Simulation summary

According to rev-vdW-DF2//r2SCAN+rVV10, the removal of one surface atom as SiF4(g) on silicon (100)-(2×1) with a single bromine on each dimer atom, after 6.8 Br per nm² are replaced by fluorine (1.18 nm^2 surface supercell) (remark: not checked against measurements; an upper bound) has a minimum removal energy over the sites sampled, any ligands coming from the surface of 3.76 eV.
At the r2SCAN molecular dynamics level, the recoil ejection of Al from the surface of clean (10-10) surface of AlN (25° off-normal (outward) kick at a random open azimuth to the Al with 3 Al-N bonds to the surface, height 0.21 Å below the highest atom, 15.51 eV, one trajectory, 0.93 nm² cell, 0 K) shows a potential energy change at 6.11 fs of 1.98 eV, a potential energy change at 11.86 fs of 4.35 eV, a potential energy change at 18.24 fs of 6.29 eV, a potential energy change at 25.38 fs of 7.63 eV, a potential energy change at 34.5 fs of 8.73 eV and a potential energy change at 43.03 fs of 9.72 eV.
According to r2SCAN+rVV10, a short-circuited metal/ferroelectric/metal stack of wurtzite Al0.67Sc0.33N (0001) on Mo(110), topped by W(110) (8 cation planes thick, ordered alloy with zigzag chains of the rarer cation, bcc Mo and bcc W strained to fit the film, abrupt single-domain model, polarized away from the top interface) (remark: not checked against measurements) has a polarisation along the film normal at mid-thickness as a proportion of its bulk value of 103 %.
According to DFT-r2SCAN, MgZnO2 (Pmc21) with Ce on 3.12% of the Zn sites (6.6×10²⁰ cm⁻³) (ordered alloy, periodic array of neutral dopants, at the undoped r2SCAN lattice, no spin-orbit coupling) (remark: not checked against measurements; its carriers are neither clearly free nor bound) has an E_V(doped) − E_V(undoped) with the host cores aligned of -0.019 eV, a valence-band-edge spectral weight after doping of 94 %, a fraction of the valence band edge state on cerium of 0.0 %, a difference in valence band edge energy between spin channels (minority minus majority) of 0.000 eV, an energy shift of the bottom of the conduction band on doping, with the cores of the host atoms lined up of 0.002 eV and a spectral weight retained by the conduction band edge of 94 %.
At the r2SCAN ΔSCF on r2SCAN+rVV10 geometries level, a Cl atom (in BCl2; bonded to B; accepting an H bond from O; one of 2 alike) of the adsorbed product of the step O-H* + BCl3 → O-BCl2* + HCl on hydroxylated wurtzite ZnO(10-10), with 3.0 terminal OH, 3.0 bridging OH and 3.0 H2O per nm² (coverage 0.75 per nm²) (remark: its lab check passed, but had no case like this; the product may have lower forms) shows a BE(Cl 2p3/2) relative to E_vac of the surface prior to adsorption (single-line experimental calibration) of 203.70 eV.
According to DFT-r2SCAN, the In_Ga-Sn_Ga associate in GaN (gallium nitride) (net charge +1 e) (remark: such values missed their lab check, which had only other elements) has an initial-state chemical shift of the Ga 2p binding energy with respect to the defect-free host, averaged over 2 atoms located 3.6 Å from the center of the defect of 0.45 eV, an initial-state shift in Ga 2p core-electron binding energy (ΔCEBE) from its perfect-crystal value, for a single atom 4.0 Å from the defect center of 0.48 eV, an initial-state shift in Ga 2p core-electron binding energy (ΔCEBE) from its perfect-crystal value, for a single atom 4.2 Å from the defect center of 0.26 eV, an initial-state shift in Ga 2p core-electron binding energy (ΔCEBE) from its perfect-crystal value, for a single atom 4.3 Å from the defect center of 0.25 eV, an initial-state chemical shift of the Ga 2p binding energy with respect to the defect-free host, averaged over 2 atoms located 4.6 Å from the center of the defect of 0.24 eV and an initial-state chemical shift of the Ga 2p binding energy with respect to the defect-free host, averaged over 2 atoms located 4.7 Å from the center of the defect of 0.43 eV.
According to DFT-PBEsol, Mg2 cluster on Al(111) (most stable structure located, not reacted with the substrate) (remark: the same calculation in r2SCAN+rVV10 missed its lab check) has an energy gain per atom on clustering of isolated adatoms (positive if clustering is favorable) of 0.14 eV, a single-atom removal energy, referenced to an isolated adatom on the surface of 0.28 eV, an energy per atom relative to the bulk metal of 0.38 eV and an E_b/n relative to isolated gas-phase atoms (positive = bound) of 1.34 eV.
According to r2SCAN+rVV10 on rescaled r2SCAN geometries, the I_i defect in Ti2N (dititanium nitride) in P4_2/mnm, No. 136 (at 1 bar I2, assuming no compound formation) (remark: not checked against measurements; the lowest interstitial has a host atom off its site, which may take a high barrier to reach; in the undisturbed crystal it would dissolve less, bind to vacancies more strongly and perhaps move faster; the small cell strains the interstitial, raising its energy) has a log10 of the equilibrium concentration of dissolved I in atoms per host atom at 100 °C of -94.2, a log10 of the equilibrium concentration of dissolved I in atoms per host atom at 400 °C of -54.3 and a log10 of the equilibrium concentration of dissolved I in atoms per host atom at 800 °C of -35.8.
At the r2SCAN+rVV10 level, a Mo atom (bonded to O and 4 Cl, and to O of the surface) of intact adsorbed MoOCl4 on bare anatase TiO2(101) (coverage 0.86 per nm²) (remark: partly dissociated, with a bond stretched by over 18%; at best metastable, as a reacted form is lower) shows a Mo–O bond length of 1.66 Å, a shortest Mo–Cl bond length of 2.28 Å, a largest bond length d(Mo–Cl) of 2.86 Å, a r(Mo_ads–O_surf) of 1.90 Å and a height above the topmost non-hydrogen atom of the adsorbate-free surface of 2.0 Å.
At the ωB97M-V/SMD//B3LYP-D4 level, the aqueous cleavage of the Ge-Si bond of GeH2(OH)-SiH3 (a cluster model of SiGe) by water (helped by NH3) (3 further explicit waters, etchant at 1 mol/L, direct path with no adduct) (remark: this method missed its lab check; ωB97M-V's barriers for Ge and SiGe are far above those from measured etch rates) shows a contribution of the gas-phase electronic energy to Δ‡G at T = 25 °C of 142.8 kJ/mol, a continuum solvation term of the activation Gibbs energy ΔG‡ at 25 °C of -72.9 kJ/mol, a zero-point correction to the Gibbs free energy barrier at 25 °C of 6.5 kJ/mol, a thermal enthalpy part of the Gibbs energy barrier at 25 °C of -0.1 kJ/mol and a −TΔS contribution to ΔG‡ at 25 °C of 49.1 kJ/mol.
At the PBEsol on r2SCAN+rVV10 geometries level, a free-standing (001) slab of monoclinic (P21/c) HfO2 with 6 cation layers (unpassivated slab, 2×1 in-plane supercell, 1 Y in place of Hf and 1 H interstitial per 53 Å², dopants in the outermost cation plane) (remark: the same calculation in r2SCAN+rVV10 missed its lab check) shows a dopant segregation energy E_seg referenced to the film's middle layers (negative when segregation is favoured) of -1.880 eV per Y.
According to DD-PBE0 on HSE06 geometries, the Ta_Ga defect in GaP (gallium phosphide) (charge 0, spin 1, about Td symmetry, nucleus: P with 3 Ga at 2.37 Å and 1 Ta at 2.42 Å, 2.42 Å from the atom with the most spin, mean of 4 alike) has a site spin magnetisation (Voronoi-cell integration) of 0.051 electrons.
According to BEEF-vdW on rev-vdW-DF2 geometries, an ordered monolayer of the amine C10H6F17N (R-NH2 → RNH2*, R = 1H,1H,2H,2H-perfluorodecyl) on Ta(110) (clean surface) (grafting density 3.26 molecules/nm², 1 per simulation cell) (remark: not checked against measurements) has a reaction energy per molecule relative to the uncoated surface and gas-phase molecules (negative = favorable) of -1.65 eV and a surface work function prior to functionalisation of 4.99 eV.
According to r2SCAN-D4/SMD//B3LYP-D4, the aqueous oxidation of the Si-Si bond of SiH-Si at a corner of a ten-atom cage cut from silicon and capped with H, as on a (111) face (a cluster model of silicon) by H2SO5 (microsolvated by 3 additional waters, 1 M etchant with its components preassociated, oxidation in a single step) (remark: this method missed its lab check) has a Gibbs free energy of activation ΔG‡ at 25 °C for the greatest climb from the reactants or any previously reached minimum of 96.0 kJ/mol and a log10 of the Eyring rate constant per bond (s⁻¹) at 25 °C and 1 M preassociated etchant of -4.0.
According to ωB97X-D3(BJ), the gas-phase formation of InCl2F and SiClF3 from InCl3 and SiF4 via ligand exchange has a r(In–Cl) of the reacting bond in the first reactant of 2.28 Å, a Mayer bond index for the In-Cl bond that reacts in the first reactant of 1.06, a Hirshfeld charge q_In in reactant 1 of 0.67 e, a separation between the Si and F atoms of the second reactant's reacting bond of 1.57 Å, a Mayer bond order (MBO) of the reactive Si–F bond in the second reactant of 1.20 and a Hirshfeld charge on Si in the second reactant of 0.69 e.
At the DFT-HSE06 level, Cr on Mo's site beside an adatom of H in free-standing monolayer 2H-MoSe2 (remark: the same atoms are lower as another defect; not checked against measurements) shows a binding energy (isolated defects minus complex) for neutral pair from neutral constituents of 1.02 eV.
According to DFT-r2SCAN, a Zn atom (bonded to 4 O; 2.91 Å from the defect) at an O vacancy holding two H (charge +2; as one H on metal and a hydroxyl; the missing O was bonded to 3 In and 1 Zn; nearest metals Zn at 1.7 Å, In at 2.0 Å, In at 2.6 Å, In at 3.0 Å and In at 3.6 Å) in amorphous ternary oxide containing indium and zinc in a mole ratio of 1 to 3 (remark: such values missed their lab check; a learned potential made the glass) has a nuclear quadrupole coupling constant C_Q of ⁶⁷Zn of -12.3 MHz and a quadrupole asymmetry parameter η of 0.74.
According to r2SCAN+rVV10, the band of the O-H stretch of weakly hydrogen-bonded OH bonded to Hf and Si (one mode per cell) at the reacting site after the step O-HfCl3* + tBuOH → O-HfCl2(OtBu)* + HCl (earlier: HfCl4 binds at O-H and loses Cl as HCl) on α-cristobalite SiO2(101) slab bearing 4.9 single silanols (≡Si-OH) per square nanometer of surface (supercell cross-section 1.6 nm²) (remark: such values missed their lab check in r2SCAN+rVV10; the product may have lower forms) has a harmonic frequency ω of 3621 cm-1 and a harmonic frequency with H replaced by D of 2636 cm-1.
At the DFT-HSE06 level, the Pd_Ge defect in orthorhombic germanium selenide shows an E_ZPL (electron capture, initial charge 0) of 0.76 eV, a relaxation energy for electron capture in charge state 0 of 0.23 eV, a mean energy of the phonons coupled to electron capture by a center of charge 0 of 21 meV, a Huang–Rhys factor (lower bound) for electron capture in the 0 charge state of 10.6, a classical barrier height E_b for radiationless electron capture at defect charge 0 of 0.31 eV and an emission peak energy for radiative electron capture in charge state 0 of 0.53 eV.
According to r2SCAN on HSE06 geometries, the Ru_Al defect in sapphire (alumina) (charge 0, spin 1/2, about C3 symmetry, nucleus: Al with 6 O at 1.85 to 1.97 Å, 2.81 Å from the atom with the most spin, mean of 3 alike) has a ²⁷Al nuclear quadrupole coupling constant (NQCC) of -1.57 MHz and a site spin magnetisation (Voronoi-cell integration) of 0.001 electrons.
According to ωB97M-V//ωB97X-D3(BJ), the gas-phase dissociative electron attachment e⁻ + BPhCl2 → BPhCl + Cl⁻ (remark: not checked against measurements) has a thermochemical threshold at 0 K of 1.75 eV.
According to DFT-r2SCAN, Si on Hf's site next to Si on Hf's site in monoclinic HfO2 in P21/c (net spin 0 μB at charge -2 and 1 μB at charge -3, in a metastable form at charge -2) (remark: one charge is never the lowest (negative U); the pair isn't bound at some charges; one charge would lose its carrier to a band) has a configuration coordinate displacement ΔQ for the -2/-3 transition of 5.71 amu^½ Å and a peak atomic displacement for the -2/-3 charge-state pair of 0.60 Å.
At the r2SCAN+rVV10 level, the reaction N-H* + Ti(OiPr)4 → N-Ti(OiPr)3* + iPrOH (first ligand exchange) on TiN(111) terminated by a full NH layer at the next N lattice sites (periodic surface cell, 0.93 nm²) shows a Ti-N bond length of the newly formed bond in the product of 2.25 Å.
According to PBEsol on r2SCAN+rVV10 geometries, a wurtzite-phase Al0.67Sc0.33N(0001) layer between two platinum (111) contacts held at the same potential (8 cation planes thick, ordered alloy with zigzag chains of the rarer cation, fcc Pt strained to fit the film, abrupt single-domain model, polarized from bottom to top, with one added H atom in the layer of cation plane 5 from the bottom, one per 55 Å², neutral cell) (remark: not checked against measurements) has an E_f of the added H vs. H2 at 0 K (uncorrected) of 0.41 eV.